Simulation summary

formula, system, functional, remark, result
solution-phase binding step F⁻ + [RuF5(H2O)]⁻ ⇄ [RuF6]²⁻ + H2O (solvent: water), -, ωB97M-V/SMD//B3LYP-D4 with 12 explicit outer waters, this method missed its lab check; the method's mean absolute error on like measurements is 1.8 log units, common logarithm of the equilibrium binding constant at 25 °C -1.9; Δ_rG° at 25 °C 10.8 kJ/mol
complexation equilibrium [Ga(H2PO4)(H2O)5]²⁺ + H2PO4⁻ ⇌ [Ga(H2PO4)2(H2O)4]⁺ + H2O in water, "ligand, in any protonation state: phosphate", ωB97M-V/SMD//B3LYP-D4 with 12 explicit outer waters, this method missed its lab check; the method's mean absolute error on like measurements is 1.8 log units, common logarithm of the equilibrium binding constant at 25 °C -0.6; Δ_rG° at 25 °C 3.4 kJ/mol
substitution of C2H2N3⁻ for H2O in aqueous [Fe(H2O)6]³⁺ to form [Fe(C2H3N3)(OH)(H2O)4]²⁺, "ligand, in any protonation state: 1,2,3-triazole", ωB97M-V/C-PCM//B3LYP-D4 with no outer waters, the same calculation in ωB97M-V/SMD missed its lab check, common logarithm of the equilibrium binding constant at 25 °C 30.6
aqueous equilibrium [Zn(SO4)(H2O)5] + SO4²⁻ ⇌ [Zn(SO4)2(H2O)4]²⁻ + H2O, "ligand, in any protonation state: sulfate", PBE0-D3(BJ)/SMD//B3LYP-D4 with 12 explicit outer waters, the same calculation in ωB97M-V/SMD missed its lab check; the method's mean absolute error on like measurements is 2.2 log units, common logarithm of the equilibrium binding constant at 25 °C 2.0
aqueous equilibrium [Zn(H2O)6]²⁺ + C2H4O7P2⁴⁻ ⇌ [Zn(C2H4O7P2)(H2O)3]²⁻ + 3 H2O, "ligand, in any protonation state: 1-hydroxyethane-1,1-diphosphonate", PBE0-D3(BJ)/SMD//B3LYP-D4 with no outer waters, the same calculation in ωB97M-V/SMD missed its lab check; the method's mean absolute error on like measurements is 8.8 log units, common logarithm of the equilibrium binding constant at 25 °C 30.3
ligand-exchange equilibrium [Fe(H2O)6]³⁺ + C3H6NO3⁻ ⇄ [Fe(C3H6NO3)(H2O)4]²⁺ + 2 H2O in aqueous medium, "ligand, in any protonation state: L-serinate", LC-ωPBE-D3(BJ)/SMD//B3LYP-D4 with no outer waters, the same calculation in ωB97M-V/SMD missed its lab check; the method's mean absolute error on like measurements is 8.8 log units, common logarithm of the equilibrium binding constant at 25 °C 27.0
the aqueous equilibrium [Ru(H2O)6]²⁺ + C5H7O2⁻ ⇌ [Ru(C5H7O2)(H2O)4]⁺ + 2 H2O, "ligand, in any protonation state: acetylacetonate", PBE0-D3(BJ)/SMD//B3LYP-D4 with no outer waters, the same calculation in ωB97M-V/SMD missed its lab check; the method's mean absolute error on like measurements is 8.8 log units; a structure keeps a stray imaginary mode, common logarithm of the equilibrium binding constant at 25 °C 20.7
aqueous equilibrium [Ni(H2O)6]²⁺ + C2H4O7P2⁴⁻ ⇌ [Ni(C2H4O7P2)(H2O)4]²⁻ + 2 H2O, "ligand, in any protonation state: 1-hydroxyethane-1,1-diphosphonate", ωB97M-V/SMD//B3LYP-D4 with 12 explicit outer waters, this method missed its lab check; the method's mean absolute error on like measurements is 1.8 log units, common logarithm of the equilibrium binding constant at 25 °C 12.8; Δ_rG° at 25 °C -73.3 kJ/mol
ligand substitution reaction [Fe(H2O)6]³⁺ + CH4N2S → [Fe(CH4N2S)(H2O)5]³⁺ + H2O in water, "ligand, in any protonation state: thiourea", ωB97M-V/SMD//B3LYP-D4 with 12 explicit outer waters, this method missed its lab check; the method's mean absolute error on like measurements is 1.8 log units; a structure keeps a stray imaginary mode, common logarithm of the equilibrium binding constant at 25 °C -0.6; Δ_rG° at 25 °C 3.3 kJ/mol
F⁻ coordination to aqueous [CeF(H2O)7]²⁺ forming [CeF2(H2O)6]⁺ and releasing H2O, -, r2SCAN-D4/SMD//B3LYP-D4 with 12 explicit outer waters, "the same calculation in ωB97M-V/SMD missed its lab check; the method's mean absolute error on like measurements is 1.9 log units; a structure keeps a stray imaginary mode; Ce's f orbital was held fixed, which can move it by several kJ/mol", common logarithm of the equilibrium binding constant at 25 °C 4.5
ligand substitution [Ru(H2O)6]³⁺ + H2P2O7²⁻ → [Ru(H2P2O7)(H2O)5]⁺ + H2O in water, "ligand, in any protonation state: pyrophosphate", r2SCAN-D4/SMD//B3LYP-D4 with no outer waters, the same calculation in ωB97M-V/SMD missed its lab check; the method's mean absolute error on like measurements is 8.8 log units, common logarithm of the equilibrium binding constant at 25 °C 22.0
reaction of [Mn(H2O)6]²⁺ with C6H5N3 in water to give [Mn(C6H5N3)(H2O)5]²⁺ and H2O, "ligand, in any protonation state: benzotriazole", LC-ωPBE-D3(BJ)/SMD//B3LYP-D4 with no outer waters, the same calculation in ωB97M-V/SMD missed its lab check; the method's mean absolute error on like measurements is 8.8 log units, common logarithm of the equilibrium binding constant at 25 °C 0.2